1. inverse spinel Mg2TiO4 (Imma, No. 74): DFT-r2SCAN ΔE relative to Fd-3m 21.41 meV atom⁻¹
2. MgAl2O4 (R3m, No. 160): DFT-PBEsol ΔE relative to Fd-3m 51.95 meV atom⁻¹
3. Ti2C (R-3m, No. 166): GFN1-xTB (tight binding) ΔE relative to Fd-3m -1.66 meV atom⁻¹
4. Cu2In (Cmcm): SOGGA11 (remark: doubtful) ΔE relative to Fd-3m 29.78 meV atom⁻¹
5. Mg2SnO4 (Pbam, No. 55): PBEsol+D3 (remark: doubtful: it includes the strain energy of another functional's geometry) ΔE relative to Fd-3m -5.01 meV atom⁻¹